DFT results

AgCu$_2$In intermetallic (space group P$\bar{6}$m2) by PBE -> formation energy 0.18 eV/atom
TaIrCo$_2$ intermetallic (space group P4/mmm) by PBE -> formation energy -0.37 eV/atom